{"compound": "tetragonal ScTiHf₂Pd₁₂", "space_group": "I4/mmm, tetragonal", "method": "SCAN", "remark": "doubtful: it includes the strain energy of another functional's geometry", "excess enthalpy over a mechanical mixture of P4/mmm ScHfPd₆ and P4/mmm TiHfPd₆ [meV/atom]": -12.02}